First-principles data

* V₂GaGe (space group P6₃/mmc): DFT (PBEsol) C44 128.5 GPa, Poisson's ratio from the Hill-averaged bulk and shear moduli 0.358
* CFN (space group I4mm): PET-MAD-S 1.6+D3(BJ) (machine-learned potential) C44 1.20 GPa, Poisson's ratio from the Hill-averaged bulk and shear moduli 0.338